CHCHO* → C2H2* + O* on W(110) | r²SCAN+rVV10//rev-vdW-DF2 (remark: not checked against measurements) | reaction energy for separately adsorbed reactants and products -2.87 eV
the reaction CH3C(O)NCH2* + O* → CH3C(O)NCH* + OH* on Ni(111) | RPBE//rev-vdW-DF2 (remark: not checked against measurements) | reaction energy for separately adsorbed reactants and products 0.37 eV
pristine Ru(0001), reaction [C2H5O]* + Hf(NMe2)4 → NMe2* + [C2H5O]Hf(NMe2)3 (Hf(NMe2)4 = tetrakis(dimethylamido)hafnium) at a full inhibitor layer of ethanol (bound by EtOH → C2H5O* + ½ H2; 5.7 per nm²), less one molecule per cell,, surface cell area 1.57 nm² | rev-vdW-DF2//r²SCAN+rVV10 (remark: not checked against measurements; the separated products may be too high) | E(separated products) − E(separated reactants) 0.10 eV
*AlH3I → *AlH3 + *I on Al3Ti(110) (Al-terminated) | rev-vdW-DF2 (remark: this method puts whole depositions too far uphill) | reaction energy for separately adsorbed reactants and products 0.03 eV
a-TiO2 with a surface OH coverage of 4.1 per nm², reaction O-H* + Ru(C6H6)(chd) → O-Ru(chd)(C6H6·H)* (Ru(C6H6)(chd) = (benzene)(1,3-cyclohexadiene)ruthenium), surface cell area 1.46 nm² | r²SCAN+rVV10 (remark: not checked against measurements; one patch of a glass that a learned potential made) | ΔE_rxn (separated reactants → adsorbed products, surface annealed) -0.97 eV
a-Al2O3 with a surface OH coverage of 7.2 per nm², reaction O-[C4H12NSi]* + MoCl5 → O-MoCl4* + [C4H12NSi]Cl at a full inhibitor layer of bis(dimethylamino)dimethylsilane (bound by SiMe2(NMe2)2 + H* → SiC4H12N* + C2H7N; 1.8 per nm²), surface cell area 1.11 nm² | optB88-vdW//r²SCAN+rVV10 (remark: not checked against measurements; one patch of a glass that a learned potential made; other bonds change too; the slab has a lower form) | reaction energy to the adsorbed products, relative to the separated reactants -1.28 eV | E(separated products) − E(separated reactants) -0.70 eV
reaction Al(CH3CH(CH2)CH3)(CH3CH(CH3)O)* → Al(CH3CH(CH3)O)* + CH3CH(CH2)CH3* on Al-terminated γ-TiAl(110) | optB88-vdW//rev-vdW-DF2 (remark: this method puts whole depositions too far uphill) | reaction energy for separately adsorbed reactants and products 0.94 eV
dissociation of adsorbed cyclo[CCH2CH2CH(O)CHCH2CH2CH] into cyclo[CCH(O)CH2CH2CCHCH2CH2]* and H* on Rh(211) | r²SCAN+rVV10//rev-vdW-DF2 (remark: not checked against measurements; the slab's lower magnetic state isn't used) | reaction energy for separately adsorbed reactants and products -0.56 eV